First-principles data

The (211) facet of Mn$_3$Co$_8$Si$_5$ in Pm-3m, No. 221 was studied in r2SCAN meta-GGA, where its surface energy equals 2.55 J m⁻².

The (13-41) surface of Cs6SeI4 in R-3c was studied in r2SCAN+rVV10, where its surface energy equals 0.20 J m⁻².

The (11-21) facet of Nd$_3$AgSiS$_7$ in P6$_3$, No. 173 was studied in r2SCAN+rVV10, where its surface energy equals 0.89 J m⁻².

The (110) facet of PtIn$_{31}$Te$_{16}$Se$_{32}$ in Cm, No. 8 was studied in r2SCAN+rVV10, where its surface energy equals 0.51 J m⁻².

Within r2SCAN meta-GGA, the (011) facet of Sc$_2$ZrN$_2$ in Immm, No. 71 is found to have a surface energy of 1.65 J m⁻².

The (201) facet of ReSi in P2$_1$3, No. 198 was studied in r2SCAN meta-GGA, where its surface energy equals 2.61 J m⁻².

Within r2SCAN meta-GGA, the (001) surface of Ta7Nb8TlC16 in P-1 is found to have a surface energy of 1.23 J m⁻².

The (110) surface of K2InBi in Pbcm was studied in r2SCAN+rVV10, where its surface energy equals 0.33 J m⁻².